Calculations on MoGe2 (space group P6222) (+1.5% biaxial strain in the (0001) plane) with DFT-PBEsol yield an E$_{strained}$ − E$_{unstrained}$ of 6.441 meV per atom and an average of the two in-plane principal stresses (tension taken as positive) of 4.502 GPa.
Calculations on ordered In$_{0.5}$Ga$_{0.5}$P (space group P3m1, trigonal) (biaxially strained by +3% in the (0001) plane) with GFN1-xTB (tight binding) yield an E$_{strained}$ − E$_{unstrained}$ of 17.52 meV per atom and an average of the two in-plane principal stresses (tension taken as positive) of 3.716 GPa.
With PET-OMat-S (machine-learned potential), we obtain for YTi$_2$N$_3$ (space group I4/mmm, tetragonal) (biaxially strained by -1% in the (001) plane) an E$_{strained}$ − E$_{unstrained}$ of 3.377 meV per atom and an average of the two in-plane principal stresses (tension taken as positive) of -4.891 GPa.
Calculations on ordered Nb$_3$Mo$_{0.25}$W$_{0.75}$ (space group I4/mmm, tetragonal) (biaxially strained by +0.5% in the (001) plane) with MACE-MPA-0 (machine-learned potential) yield an E$_{strained}$ − E$_{unstrained}$ of 1.022 meV per atom and an average of the two in-plane principal stresses (tension taken as positive) of 1.843 GPa.
Calculations on ordered La$_2$PtPdAs$_{1.5}$P$_{0.5}$ (space group C2, monoclinic) (biaxially strained by -2% in the (001) plane) with DFT-PBEsol (remark: doubtful) yield an E$_{strained}$ − E$_{unstrained}$ of 15.67 meV per atom.
Calculations on HfZrNi2Au (space group Cmmm) (+1% biaxial strain in the (001) plane) with DFT (r2SCAN) yield an E$_{strained}$ − E$_{unstrained}$ of 2.331 meV per atom and an average of the two in-plane principal stresses (tension taken as positive) of 2.346 GPa.
Calculations on ordered In$_{0.8}$Al$_{0.2}$N (space group Cm, monoclinic) (biaxially strained by -0.5% in the (001) plane) with PET-OMat-S+D3(BJ) (machine-learned potential) yield an E$_{strained}$ − E$_{unstrained}$ of 0.463 meV per atom and an average of the two in-plane principal stresses (tension taken as positive) of -1.022 GPa.
Calculations on ZnSe (space group P4$_2$/mnm, tetragonal) (biaxially strained by +0.75% in the (100) plane) with MACE-MPA-0 (machine-learned potential) yield an E$_{strained}$ − E$_{unstrained}$ of 0.444 meV per atom and an average of the two in-plane principal stresses (tension taken as positive) of 0.421 GPa.